{"compound": "InGaZnO4 (amorphous, quench rate = 3 K/ps)", "system": "H atom (neighbours Ga at 1.68 Å (which has 3 O), Zn at 1.76 Å (3 O); nearest O at 2.63 and 2.69 Å) at an O vacancy holding one H (charge +1; as H on metal; the missing O was bonded to 2 In, 1 Ga and 1 Zn; nearest metals Ga at 1.6 Å, Zn at 2.0 Å, In at 2.2 Å, In at 2.6 Å and Zn at 3.3 Å)", "method": "r2SCAN meta-GGA", "remark": "such values missed their lab check, which had only other elements; a learned potential made the glass", "NQCC C_Q for ²H [MHz]": 0.050, "quadrupole asymmetry parameter η": 0.52}